DFT results

[optB88-vdW//r2SCAN+rVV10] bare Ru(0001) slab, (cyclopentadienyl)tris(dimethylamido)hafnium adsorbed on a full inhibitor layer of acetic acid (bound by AcOH → C2H3O2* + ½ H2; 7.6 per nm²), 1.57 nm² cell (remark: not checked against measurements): energy change on adsorption of the intact molecule (negative if bound) = -0.78 eV
[HSE06 on r2SCAN geometries] a-InGaZnO4 (cooling rate 270 K/ps), In atom (bonded to 5 O; 2.72 Å from the defect) at interstitial H (charge -1; as a hydroxyl; nearest metals Ga at 2.5 Å, Ga at 2.6 Å, Zn at 2.6 Å, In at 2.7 Å and Ga at 2.8 Å) (remark: such values missed their lab check, which had only other elements; a learned potential made the glass; it may ionize in a larger cell; metals trap two of the electrons, and in HSE06 such forms are almost never as stable as charge +1; includes a lasting rearrangement of the glass): ¹¹⁵In C_Q = -187 MHz